[r2SCAN+rVV10] C4H6N4 (C2/c): convex hull distance ΔE_hull = 179 meV atom⁻¹, E_coh = 4.62 eV/atom, mass per unit volume = 1.55 g cm⁻³
[r2SCAN+rVV10] InBr2Cl (C2): hole DOS mass mdh = 2.4 m_e, effective valence band density of states (300 K) = 9.4e+19 cm⁻³, energy separation ΔE to the next valence band = 0.05 eV
[r2SCAN+U] mullite-type YMn2O5: mean Y Bader volume = 12.0 Å3, mean Mn Bader volume = 7.7 Å3, mean O Bader volume = 12.0 Å3
[r2SCAN+U] NaBaFeAmO6 (F-43m): volume per atom = 13.5 Å³ per atom